{"compound": "tetragonal zinc cadmium selenide ZnCdSe2", "space_group": "#115", "method": "PBE+D3(BJ)", "remark": "doubtful: the cell and its end members may not have kept one structure", "ΔE_mix vs. P4/nmm ZnSe and P4/nmm CdSe [meV atom⁻¹]": 58.41}